Calculated properties

| Crystal | Case | Theory | Length of the new Si-Si bond in the product (shorter of two) [Å] | Length of the new Si-Si bond in the product (longer of two) [Å] |
|---|---|---|---|---|
| otherwise chlorine-terminated Si(001)-2×1 surface | reaction SiHCl(g) → SiHCl* (addition to dangling bonds; the Si atom bridges the two sites) at the two atoms of one dimer (bare Si and bare Si), 2.36 nm² cell | r2SCAN+rVV10 | 2.32 | 2.32 |